{"compound": "MoTlOCl4", "space_group": "C2", "method": "rVV10", "bulk modulus B [GPa]": 21}
{"compound": "PtPdNi2Si2", "space_group": "P4mm", "method": "hybrid DFT (HSE06)", "bulk modulus B [GPa]": 220}